Calculated properties

Ge-Ge bond oxidation of Ge(OH)3-GeH3 (germanium cluster model) by peracetic acid with HF in aqueous solution, 3 further explicit waters, etchant at 1 mol/L, its parts already together, multistep oxidation
functional: ωB97M-V/C-PCM//B3LYP-D4
remark: this method missed its lab check; ωB97M-V's barriers for Ge and SiGe are far above those from measured etch rates
Gibbs energy barrier at 25 °C (largest rise from the reactants or any minimum reached first): 92.5 kJ/mol
log10 of the Eyring rate per bond in s⁻¹ (25 °C, 1 mol/L of preassociated etchant): -3.4

hydroxylated α-cristobalite SiO2(101) (single silanols, 4.9 OH/nm²), band of the skeletal bend at C bonded to three C and N (mixed with the skeletal bend at Mo bonded to three N and O; rock of CH3 bonded to C; one mode per cell) at the reacting site after the step O-H* + Mo(NtBu)2(NMe2)2 → O-Mo(NtBu)2(NMe2)* + HNMe2, 1.6 nm² cell
functional: r2SCAN+rVV10
remark: not checked against measurements; the product may have lower forms
infrared intensity (per cell, field normal to the surface): 0.6 km/mol

cubic InP (indium(III) phosphide) [F-43m], interstitial Li at the perfect screw dislocation, Burgers vector 1/2⟨110⟩, line along ⟨110⟩, core structure: glide set, reconstructed with a double period, one defect per 16.7 Å of line
functional: dielectric-dependent r2SCAN hybrid on r2SCAN geometries
remark: the same calculation in r2SCAN missed its lab check in Si
binding energy to the dislocation (positive if they attract, charge +1): 0.27 eV

nitrogen interstitial close to the SiO2/Si3N4 interface, 1.2 Å into the amorphous SiO2 from interface 1, bonded to 1 N at charge +3, bonded to 3 Si at charge -3, Fermi level at the VBM of amorphous Si3N4, against N2 molecules
functional: DFT-HSE06
remark: one site in one model; includes a wider rearrangement of the stack; the defect moves or rebonds away from this site; not checked against measurements
formation energy (charge -2): 8.00 eV

hexagonal ZrB2 (zirconium diboride) [P6/mmm], In in solid solution, rich limits set by the pure elements or spontaneous vacancies, ignoring other compounds
functional: DFT-r2SCAN
remark: this method missed its lab check; may not be converged with the cell's size; this route is in doubt
equilibrium activation energy of diffusion by Zr vacancies, from its most stable site (Zr-rich): 10.94 eV
equilibrium activation energy of diffusion by Zr vacancies, from its most stable site (B-rich): 7.08 eV

4H-silicon carbide, Si-site Re, 4H polytype, charge 0, spin 1/2, on the hexagonal site of Si, about Cs symmetry, nucleus: Re with 4 C at 2.00 to 2.01 Å, part of the defect and with the most spin
functional: DD-PBE0 on HSE06 geometries
remark: transition-metal guests' couplings missed their lab check; a mean over unlike nuclei or directions; the orbital term is left out, and may be large
axial ¹⁸⁷Re hyperfine coupling b (A∥ = a + 2b): 172 MHz

H_i defect in amorphous In-Ga-Sn-Zn oxide (In:Ga:Sn:Zn = 2:1:1:2), 145-atom sample no. 6, Fermi level at the conduction band minimum, against ½H2
functional: HISS
remark: a learned potential made the glass; not checked against measurements; includes a lasting rearrangement of the glass
formation energy at the most stable site (charge -1, as a hydroxyl beside two trapped electrons): 0.05 eV

interstitial Co in phosphosilicate glass, one P to every eight Si, charge +1, Fermi level at mid-gap, mean over cells' lowest sites
functional: DFT-r2SCAN
remark: not checked against measurements; the glass is a bond-switching model
solution energy (against bulk Co): 2.01 eV
solution energy (against a free Co atom): -2.61 eV

monoclinic Hf0.75Zr0.25O2, space group P21/c, doped with aluminum (12.5% of cation sites) and containing 3.12% compensating oxygen vacancies, stress-free, one quasi-random Hf21Zr7Al4O62 cell
functional: HSE06 on r2SCAN+rVV10 geometries
remark: not checked against measurements
calculated band gap (counting any defect levels): 5.53 eV

the aqueous cleavage of the Ge-Ge bond of GeH2(GeH3)-GeH3 (a cluster model of germanium) by HF, 2 further explicit waters, etchant at 1 mol/L, direct path with no adduct
functional: LC-ωPBE-D3(BJ)/SMD//B3LYP-D4
remark: this method missed its lab check
Gibbs energy of the reactant complex relative to the separated reactants (25 °C): 24.5 kJ/mol
Gibbs energy of the transition state relative to the separated reactants (Ge-F forms, Ge-Ge breaks and 3 H transfers, 25 °C): 184.3 kJ/mol
Gibbs energy of the product complex relative to the separated reactants (25 °C): 34.8 kJ/mol

amorphous Ga-Zn mixed oxide with a molar Ga-to-Zn ratio of 2:1, O atom (neighbours Ga at 1.85 Å (which has 4 O), Zn at 1.91 Å (5 O), Zn at 1.96 Å (4 O); 2.95 Å from the defect) at interstitial H (charge -1; as H on metal; nearest metals Ga at 1.7 Å, Zn at 1.8 Å, Ga at 2.2 Å, Zn at 3.0 Å and Ga at 3.1 Å)
functional: DFT-r2SCAN
remark: such values missed their lab check; a learned potential made the glass; usually not the lowest form at this charge
quadrupole coupling C_Q of ¹⁷O: 4.45 MHz
field-gradient asymmetry η: 0.65

hexagonal HfB2 (hafnium diboride) [P6/mmm], Sc diffusing by the vacancy mechanism, on Hf's site, paired with a vacancy of Hf
functional: optB86b-vdW on r2SCAN geometries
remark: not checked against measurements; may not be converged with the cell's size
solute-vacancy binding energy (positive if they attract): -0.19 eV

monoclinic hafnia [P21/c], complex of Hf-site Sn and Hf-site W, charge -2, spin 1, about C1 symmetry, nucleus: O with 3 Hf at 2.15 to 2.21 Å and 1 W at 2.16 Å, 2.16 Å from the atom with the most spin
functional: PBEsol on HSE06 geometries
isotropic ¹⁷O hyperfine coupling a: -0.43 MHz
axial ¹⁷O hyperfine coupling b (A∥ = a + 2b): -2.02 MHz
quadrupole coupling eQVzz/h of ¹⁷O: -1.56 MHz
net spin on the atom (in its Voronoi cell): 0.067 electrons

2H-aluminum nitride, complex of Al-site Zn and the N vacancy, charge +1, spin 1/2, about Cs symmetry, nucleus: Al with 3 N at 1.82 to 1.83 Å, 3.53 Å from the atom with the most spin
functional: r2SCAN on HSE06 geometries
remark: the isotropic part lacks core polarization
isotropic ²⁷Al hyperfine coupling a: 2.37 MHz
axial ²⁷Al hyperfine coupling b (A∥ = a + 2b): 5.19 MHz

amorphous In-Ga-Zn oxide (In:Ga:Zn = 3:1:2), O atom (bonded to 1 In, 1 Ga and 1 Zn; 3.49 Å from the defect) at an O vacancy (charge +2; the missing O was bonded to 1 In, 2 Ga and 1 Zn; nearest metals Zn at 2.2 Å, Ga at 2.3 Å, Ga at 2.4 Å, In at 2.5 Å and Zn at 3.4 Å)
functional: LAK on r2SCAN geometries
remark: such values missed their lab check; a learned potential made the glass
quadrupole coupling C_Q of ¹⁷O: 4.81 MHz

reaction Co(tmeda)Cl2* → Co(tmeda)Cl* + Cl* on Si-terminated CoSi2(111) precovered with 8.1 Cl per nm², 1.49 nm² cell, tmeda: tetramethylethylenediamine
functional: harmonic transition-state theory on optB88-vdW//rev-vdW-DF2
remark: the same calculation in rev-vdW-DF2 missed its lab check on clean surfaces' barriers; the barrier may be far too high, as the path may not begin at the reactant's lowest pose; the surface itself rearranges; only an estimate, as no saddle converged; may be too fast, as any rise to the separated fragments isn't counted
log10 of the reaction probability per collision from the gas (300 °C, if the layer doesn't block it): -13.8